Q: What does r2SCAN+rVV10 give for the ligand transfer F* + SiI4 → I* + SiFI3, which hands I to a top Zn atom (originally bonded to 4 F and 1 O) on fluorinated wurtzite ZnO(10-10), with 11.9 F per nm² (1.34 nm² cell) (remark: the surface is metastable, as it has a lower form)?
A: The interatomic I-Zn distance in the activated complex (bond made by the reaction) is 2.95 Å, the interatomic Si-F distance in the activated complex (bond made by the reaction) is 2.10 Å, the r(Si-I) at the TS, bond broken is 2.56 Å, the F-Zn interatomic distance at the saddle point, shorter of two bonds the reaction breaks is 2.04 Å, the F–Zn distance at the saddle point, longer of two bonds broken by the reaction is 2.07 Å and the lower limit of the imaginary vibrational frequency at the transition state is 53 cm^-1.